First-principles data

Task: estimate the GGA-PBEsol result for VTiCN (No. 123) (ε_[001] = -2%, uniaxial) (remark: doubtful).
Answer: E_strained − E_unstrained 7.535 meV per atom

Task: estimate the PET-OMat-S (machine-learned potential) result for In4Te2SeS (Fmm2) (-1% biaxial strain in the (010) plane).
Answer: E_strained − E_unstrained 0.996 meV per atom and mean in-plane stress (negative in compression) -0.518 GPa